Formula, Case, Theory, Remark, Result
Ge (Fd-3m) with Ti on 3.12% of the Ge sites (1.4×10²¹ cm⁻³), "periodic array of neutral dopants, at the undoped r2SCAN lattice, no spin-orbit coupling, conduction band edge taken at L", LAK on r2SCAN geometries, not checked against measurements, energy of the conduction valley at Γ relative to the band edge (undoped host) 0.032 eV; change on doping in the energy of the conduction valley at Γ relative to the band edge 0.081 eV; energy of the conduction valley at 0.81 of the way from Γ to X relative to the band edge (undoped host) 0.301 eV
"S-doped GaAlAs2 (P-4m2, 1.4×10²¹ cm⁻³, 6.25% of As sites substituted)", "non-SOC calculation, ordered alloy host at its undoped r2SCAN lattice constants, periodic neutral impurity array", HSE06 on r2SCAN geometries, not checked against measurements, energy of the conduction valley at Γ relative to the band edge (undoped host) 0.049 eV; change on doping in the energy of the conduction valley at Γ relative to the band edge -0.157 eV; energy of the conduction valley at 0.94 of the way from Γ to M relative to the band edge (undoped host) 0.254 eV; change on doping in the energy of the conduction valley at 0.94 of the way from Γ to M relative to the band edge 0.060 eV
GaAlAs2 (P-4m2) with Si on 6.25% of the As sites (1.4×10²¹ cm⁻³), "ordered alloy, periodic array of neutral dopants, at the undoped r2SCAN lattice, no spin-orbit coupling", LAK on r2SCAN geometries, not checked against measurements, energy of the conduction valley at Γ relative to the band edge (undoped host) 0.142 eV; change on doping in the energy of the conduction valley at Γ relative to the band edge 0.022 eV; energy of the conduction valley at 0.94 of the way from Γ to M relative to the band edge (undoped host) 0.247 eV; change on doping in the energy of the conduction valley at 0.94 of the way from Γ to M relative to the band edge -0.040 eV